DFT results

| Crystal | Symmetry | Case | Method | Result |
|---|---|---|---|---|
| Na2Ir3O8 | C2/m | - | r²SCAN | largest site-resolved magnetic moment 0.57 μ_B; J_s 0.00 T; energy of the lowest non-ferromagnetic order relative to the ferromagnetic state -44 meV per magnetic atom |
| Sc2Co3Si | P6_3/mmc | (10-12)-oriented surface | RPBE | RPBE E_ads(N2, molecular) -0.90 eV |
| Lu2VN2S2 | I4_1/acd | - | r²SCAN | V/N 14.9 A^3/atom |
| SrAg4Sb2 | R-3m | - | GGA-PBEsol | shear modulus G 14 GPa; elastic modulus 38 GPa |
| ZnBe4Se5 | I-4 | (120)-oriented surface | r²SCAN | valence band maximum below the vacuum level 6.20 eV |
| Sr2Th3CSb3 | P6_3/mcm | - | r²SCAN | theoretical density 8.15 g/cc; formation energy with respect to competing phases 65 meV atom⁻¹; cohesive energy of the solid 5.01 eV atom⁻¹; density of states at the Fermi level 0.78 per eV per atom |
| SrNbO3 | P2_1/c | - | r²SCAN | shear modulus G 59 GPa; elastic modulus 149 GPa |
| TiNb4S4 | C2/m | (001) surface, slab: large | RPBE | adsorption energy of atomic hydrogen at the GGA-RPBE level 0.00 eV |
| PbCl2-type ZrSb2 | - | elements: metals | r²SCAN | minimum swap energy ΔE_swap over pairs of unlike atoms 2.73 eV |
| ordered CdSe0.25S0.75 | I-42m | - | HSE | calculated lowest direct bandgap 1.93 eV; calculated E_g (with SOC) 1.87 eV |
| SrTa2O6 | Pnma | (010)-oriented surface | r²SCAN | surface energy γ 1.06 J/m^2 |
| ScOI | P2_1/c | - | HSE | V/N 24.8 A^3/atom |